First-principles data

At the RPBE level, the (11-20) surface plane of SrCaBr₄ [R-3m] (5.2 Å slab) (remark: doubtful: it includes the strain energy of another functional's geometry) shows an E_surf of 0.04 J m-2.

According to RPBE, a neutral C antisite on the Si site (C_Si) (site 2 of 4) in SnSi₄C₅ [P3m1] (40-atom cell, chemical potentials of the pure elements) (remark: doubtful: it includes the strain energy of another functional's geometry) has a formation energy E_f of 3.81 eV.

At the DFT-PBE level, CsRbKScH6 [F-43m] shows a volume of 20.0 Å^3/atom.

According to PET-MAD-S 1.6 (machine-learned potential), Mg₃Al₂S₆ [Pnnm] has a θ_D^el of 405.9 K.

According to DFT-HSE06, a 2D slab of PbGeS₂ has an electron affinity χ of 2.61 eV.

At the DFT-PBEsol level, the (11-20) surface plane of TaP [P-6m2] (6.6 Å slab) shows a mean distance to the closest neighbouring atom of 2.460 Å, a slab thickness d between the centres of the outermost atoms of 5.097 Å and a shortest interatomic contact of 2.437 Å.

According to MS2, a neutral Se antisite on the S site (Se_S) (site 1 of 3) in Mg₂SSe [Cm] (36-site supercell) has a calculated width of the largest electronic gap close to E_F of 3.619 eV and a calculated energy separation between the highest filled and lowest empty states of 3.619 eV.

At the DFT-r2SCAN level, a neutral O vacancy (next to 2 Pd) in Sr2PdO3 [Immm] (30-atom cell) shows a maximum displacement of a host atom from its unrelaxed position of 0.277 Å.